indium(III) phosphide (InP), cadmium–vacancy complex (Cd_{In}–V_{P}), lowest-energy structure taken separately for each charge | DFT-HSE06 | relaxation volume (charge +2, Fermi level at the valence band top): 23.8 Å³ | relaxation volume (charge +2, Fermi level at the conduction band bottom): 52.2 Å³ | slope of the formation energy with tensile biaxial strain in the (001) plane (charge +2, Fermi level at the valence band top): -96 meV/% | slope of the formation energy with tensile strain under uniaxial stress along [110] (charge +2, Fermi level at the valence band top, minimum over orientations): -56 meV/% | slope of the formation energy with tensile strain under uniaxial stress along [110] (charge +2, Fermi level at the valence band top, maximum over orientations): -38 meV/%
non-crystalline Ga2O3, O atom (bonded to 3 Ga; 2.89 Å from the defect) (the higher in coupling of 2 such) at interstitial H (charge -1; as a hydroxyl; nearest metals Ga at 2.5 Å, Ga at 2.6 Å, Ga at 2.9 Å, Ga at 3.2 Å and Ga at 3.2 Å) | LAK on r²SCAN geometries (remark: such values missed their lab check; a learned potential made the glass; it may ionize in a larger cell; metals trap two of the electrons) | quadrupole coupling C_Q of ¹⁷O: 5.52 MHz
zinc-blende GeSi, gold substituting for silicon, ordered host, 1×10²⁰ defects per cm³ in charge state +1, excluding free-carrier scattering | r²SCAN + T-matrix and Boltzmann transport (remark: this method missed its lab check on dopants that give free carriers; rough, as its electronic state depends on the k-points; the real, disordered material conducts heat much less well; sensitive to a small gap between the defect's levels) | reduction of the lattice thermal conductivity at 300 K: 85 % | added thermal resistivity at 300 K: 45 m K/kW
gallium antimonide (GaSb), silicon–vacancy complex (Si_{Sb}–V_{Sb}), charge 0, C1 symmetry, local vibrational mode: the 3rd highest of 3 | HSE06 at r²SCAN's lattice | harmonic wavenumber (64-site cell, one k-point): 322 cm-1
non-crystalline In–Ga–Zn oxide with [In]:[Ga]:[Zn] = 1:1:2, Zn atom (bonded to 4 O at 1.95 to 2.07 Å), quenched sample no. 8, free of defects | HSE06 on r²SCAN geometries (remark: such values missed their lab check; a learned potential made the glass) | quadrupole coupling C_Q of ⁶⁷Zn: -21.1 MHz
luzonite-type Ga3AlAs4, phosphorus interstitial, atomically ordered alloy | DD-RSH-CAM (remark: a lower state may be missing; a charge may not be stable; this method missed its lab check on levels) | zero phonon line (electron capture at charge +1): 0.99 eV
non-crystalline In–Ga–Zn oxide with [In]:[Ga]:[Zn] = 2:1:2, O atom (of a hydroxyl; neighbours Ga at 1.92 Å (which has 4 O), In at 2.15 Å (6 O); H at 0.989 Å; 0.99 Å from the defect) at an O vacancy holding two H (charge +2; as one H on metal and a hydroxyl; the missing O was bonded to 1 In, 1 Ga and 1 Zn; nearest metals Ga at 1.7 Å, In at 2.3 Å, Zn at 2.4 Å, In at 3.3 Å and Zn at 3.4 Å) | LAK on r²SCAN geometries (remark: such values missed their lab check; a learned potential made the glass; the sign means little, as η is near 1) | quadrupole coupling C_Q of ¹⁷O: -5.23 MHz | field-gradient asymmetry η: 0.86
Si diffusion along the Σ9 (114)[1-10] symmetric tilt grain boundary in bcc W | RPBE (remark: the same calculation in r2SCAN missed its lab check) | activation energy including any defect formation (along [1-10]): 1.90 eV
the reaction NiCl2* + Si* → NiCl* + SiCl* on Si-terminated NiSi2(111) precovered with 15.6 Si per nm², 1.15 nm² cell | RPBE//rev-vdW-DF2 (remark: an adsorbed state may be short-lived; it may split as it lands; the surface itself rearranges; a lower path, on which other bonds change too, may exist; the path may rise further; only an estimate, as no saddle converged) | activation barrier from the separately adsorbed reactants: 0.53 eV
α-quartz silicon dioxide in #154, fluorine–tin complex (F_{O}–Sn_{Si}), lowest-energy structure taken separately for each charge | DFT-HSE06 (remark: the supercell may bias an open shell's anisotropy; not checked against measurements) | change in formation energy at a hydrostatic volume change of -1.5% (charge 0): 100 meV | change in formation energy at a hydrostatic volume change of +1.5% (charge 0): -99 meV | change in formation energy at -2% biaxial strain in the (001) plane (charge 0): 238 meV | change in formation energy at +2% biaxial strain in the (001) plane (charge 0): -260 meV | change in formation energy at -1% strain under uniaxial stress along [100] in the most favourable orientation (charge 0): 34 meV | change in formation energy at +1% strain under uniaxial stress along [100] in the most favourable orientation (charge 0): -85 meV
amorphous Ga-Zn oxide (Ga:Zn = 5:1), Ga atom (bonded to 4 O at 1.82 to 1.89 Å) (the lower in coupling of 2 such), defect-free, quenched sample 7 | DFT-r2SCAN (remark: such values missed their lab check; a learned potential made the glass) | quadrupole coupling C_Q of ⁷¹Ga: 7.8 MHz | field-gradient asymmetry η: 0.69
otherwise clean (10-10)-oriented InN surface, reaction Ga(CH3)2* + H* → GaCH3* + CH4(g) (elimination from an adsorbed fragment; the group's CH3 leaves with the other site's H) at two bonded surface atoms (In-H and N-Ga(CH3)2), 1.61 nm² simulation cell | transition-state theory on r²SCAN+rVV10 (remark: not checked against measurements; a carrier lies partly on the slab's underside; the surface rearranged as it relaxed) | log10 of the rate constant of crossing the barrier in s⁻¹ (400 °C): -0.1 | log10 of the rate constant of crossing the barrier in s⁻¹ (550 °C): 2.3 | log10 of the rate constant of crossing the barrier in s⁻¹ (700 °C): 3.9